When a Zn atom (bonded to 4 O at 1.94 to 2.05 Å) in amorphous InGaZnO4 of low density (5.24 g/cm³) (defect-free, quenched sample 3) is calculated with r2SCAN with semicore states (remark: such values missed their lab check; a learned potential made the glass), the ⁶⁷Zn C_Q is 31.1 MHz.